Crystal & Space group & System & Theory & Remark & Result \\
\hline
α-cristobalite SiO₂(101) with a single-silanol surface concentration of 4.9 × 10¹⁴ cm⁻² & - & reaction O-AlEt2* + H2 → O-AlHEt* + C2H6 (co-reactant's ligand exchange; following O-H* + AlEt3 → O-AlEt2* + C2H6; the grafted Al is bonded to one O and one OH of the surface), 1.63 nm² surface cell & r2SCAN+rVV10 & - & vacuum-aligned highest occupied eigenvalue of the initial slab -5.91 eV; vacuum-referenced LUMO level of the slab prior to the reaction -1.64 eV; change in the slab's outward dipole per supercell on going from the initial surface to the saddle point 0.29 e Å \\
a-InGaZnO (In:Ga:Zn = 2:3:1) & - & Ga atom (bonded to 4 O; 3.94 Å from the defect) at an O vacancy (charge +2; the missing O was bonded to 2 Ga and 1 Zn; nearest metals Ga at 2.0 Å, Zn at 2.1 Å, Zn at 2.7 Å, Ga at 3.2 Å and Ga at 3.2 Å) & LAK on r2SCAN geometries & such values missed their lab check; a learned potential made the glass; includes a lasting rearrangement of the glass & ⁷¹Ga quadrupolar coupling constant C_Q 15.7 MHz \\
polar orthorhombic (Pca21) HfO2 with Ca on 3.12% of the cation sites and Nb on 6.25% of the cation sites & - & stress-free, one quasi-random Hf29Nb2CaO64 cell, uniform polarization reversal with the polar and spacer layers swapping roles & HSE06 on r2SCAN+rVV10 geometries & another path to the same state is lower & calculated VBM–CBM gap (at the transition state) 5.06 eV \\
the gas-phase dissociative ionization e⁻ + Ir(NMe2)2 → Ir(NMe2) + NMe2⁺ (rearranged) + 2 e⁻ & - & - & CCSD(T)//ωB97X-D3(BJ) & not checked against measurements & reaction threshold energy from thermochemistry at 0 K 9.34 eV \\
non-crystalline In-Ga oxide of metal composition In:Ga = 2:1 & - & In atom (bonded to 6 O; 3.22 Å from the defect) at an O vacancy (charge 0; the missing O was bonded to 2 In and 1 Ga; nearest metals Ga at 1.7 Å, In at 1.9 Å, In at 2.4 Å, In at 3.0 Å and Ga at 3.1 Å) & r2SCAN meta-GGA & such values missed their lab check, which had only other elements; a learned potential made the glass; the sign means little, as η is near 1 & ¹¹⁵In quadrupolar coupling constant C_Q -231 MHz; EFG asymmetry parameter η 0.98 \\
single F atom adsorbed on Pt(100) & - & - & transition-state theory on r2SCAN+rVV10 & this method missed its lab check on barriers; a lower route may have been missed & rate constant k_hop(25 °C) per path, easiest direction 2.8e+08 s⁻¹; rate constant k_hop(100 °C) per path, easiest direction 2.4e+09 s⁻¹; rate constant k_hop(250 °C) per path, easiest direction 2.6e+10 s⁻¹; rate constant k_hop(400 °C) per path, easiest direction 9.9e+10 s⁻¹ \\
hydroxylated α-Al2O3(0001), with 15.3 bridging OH per nm² & - & band of the O-H stretch of OH bonded to two Al (one mode per cell) at the reacting site before the step O-SiMe3* + Al2Me6 → O-Al2Me5* + SiMe4 (earlier: SiMe3(NMe2) binds at O-H and loses NMe2 as HNMe2), 1.4 nm² cell & r2SCAN+rVV10 & not checked against measurements & absolute IR intensity A per cell (E-field perpendicular to the surface) 1.1 km/mol \\
HfSiO4 & I41/amd & Zn on Hf's site, charge -1, spin 1/2, about Cs symmetry, nucleus: O with 1 Si at 1.57 Å and 1 Hf at 2.09 Å, 2.54 Å from the atom with the most spin & r2SCAN on HSE06 geometries & this charge is never the stable one; the sign means little, as η is near 1 & electric quadrupole interaction constant eQV_zz/h of O-17 3.28 MHz \\
wurtzite BeO & - & boron-on-beryllium substitution, total magnetization (μB): 1 for q = 0, 0 for q = -1 & DD-r2SCAN & one charge is never the lowest (negative U) & mass-weighted structural difference ΔQ = (Σ mi ΔR_i²)^½ between charge states 0 and -1 1.58 amu^½ Å; maximum atomic displacement between charge states 0 and -1 0.27 angstrom \\
Co₂Si & Pnma, #62 & randomly distributed Si vacancies, 6.2 per 100 lattice sites, i.e. 19% of the Si sublattice, ferromagnetic initialization & LDA on PBEsol geometries & any ferromagnetism of this host is weak, and may not be real; not fully relaxed & site-averaged absolute magnetic moment 0.32 μ_B; maximum absolute atomic magnetic moment 1.45 μ_B \\
TiN(111) with a full layer of NH in place of the next N layer & - & band of the bend of NH bonded to three Ti (the 3rd highest in wavenumber of 3 such; 11 modes per cell), 0.9 nm² supercell & DFT (PBEsol) & not checked against measurements; an idealized termination & absolute IR intensity A per cell (E-field perpendicular to the surface) 0.0 km/mol \\
interstitial H in amorphous In2O3 (in cells of 150 atoms) & - & model 1 (150 atoms/cell), Fermi level at EC, reservoir ½H₂ & HSE06 hybrid DFT & a learned potential made the glass; not checked against measurements & defect formation energy at the lowest-energy site, q = +1 -1.76 eV; formation energy of the charge -1 defect at its most stable site, with only hydrides counted in the -1 state 1.27 eV \\
pristine molybdenum (110) substrate & - & C atom (bonded to N and 3 C; one of 2 alike) of intact adsorbed Mo(NtBu)2(NMe2)2, surface coverage 0.65 nm⁻² & PBEsol ΔSCF on r2SCAN+rVV10 geometries & its lab check passed, but had no case like this; at best metastable, as a reacted form is lower & C 1s core-level binding energy relative to EF (calibrated against one experimental peak) 286.11 eV \\
2H-WSe2 & P63/mmc & Cl on Se's site next to interstitial H, 2H polytype, at the measured lattice, charge -1, Cs symmetry & r2SCAN meta-GGA & - & average distance between the defect H atom and 2 neighboring W atoms 1.815 angstrom; net integrated spin magnetization 1 μ_B \\
reaction Rh(acac)(CO)2* → Rh(CO)2* + acac* on Rh(211) precovered with 1.7 acac per nm² & - & 1.78 nm² cell, acac: acetylacetonate & r2SCAN+rVV10//rev-vdW-DF2 & the same calculation in rev-vdW-DF2 missed its lab check on clean surfaces' barriers; the slab's lower magnetic state isn't used; it binds differently on the clean surface & transition-state energy relative to that on the clean surface, both referenced to the gas phase 1.20 eV \\
dissociation of adsorbed SiH₂I₂ into adsorbed SiHI₂ and adsorbed H on the Si-terminated (011) surface of PtSi (b < a < c setting) precovered with 10.1 F per nm² & - & 1.58 nm² surface supercell & rev-vdW-DF2 & this method missed its lab check on clean surfaces' barriers; the layer has a lower arrangement that the search missed; the surface itself rearranges; counts from the reactant's rearranged layer; the top may be too high, as its layer is in a higher form than the reactant's; may include a further rebuilding of the surface; it binds differently on the clean surface & transition-state energy relative to that on the clean surface, both referenced to the gas phase 0.14 eV \\